Calculated properties

PdV2Se6 (C2/m); r2SCAN+D3(BJ); volume 19.8 Å³/atom
cadmium tin arsenide (Ama2); r2SCAN; density of states within about 0.4 eV of the Fermi level 0.103 states/eV per atom; energy relative to the I-42d order 36.99 meV/atom
B2Al3As4Sb (Imm2); PBEsol; volume 20.0 Å³/atom
Cd4OS3 (Pmn2_1), +1.5% uniaxial strain along [100]; r2SCAN; volume 23.0 Å³/atom
BaCaMg4As4 (Cmmm); r2SCAN (remark: doubtful); hole mass (harmonic mean over directions) 0.450 m_e
Te2SbAsCl2 (Cm); PET-MAD-S 1.6+D3(BJ) (machine-learned potential); energy of formation -0.49 eV/atom
beta-MoNi4, +2% biaxial strain in the (110) plane, other dimensions held; PBEsol; density of states within about 0.2 eV of the Fermi level 1.090 states/eV per atom; energy relative to the unstrained cell 14.67 meV/atom; mean in-plane stress, positive in tension 10.24 GPa
MgSnSi2O6 (R-3); r2SCAN+rVV10; volume 12.4 Å³/atom
Cu2InSn (Pmmn), started as Pmmn; PBEsol; elastic Debye temperature 258.9 K
In2Al2PAs3 (Cmm2), +1.5% biaxial strain in the (001) plane; mBEEF; energy relative to the unstrained cell 4.797 meV/atom; mean in-plane stress, positive in tension 1.623 GPa
TaMo8 (I4/mmm), +1.5% biaxial strain in the (100) plane, other dimensions held; EAM (force field); energy relative to the unstrained cell 12.74 meV/atom; mean in-plane stress, positive in tension 8.282 GPa
SnPt4S3Se7 (P3m1), -2.25% biaxial strain in the (0001) plane; HSE06+D3; volume 21.1 Å³/atom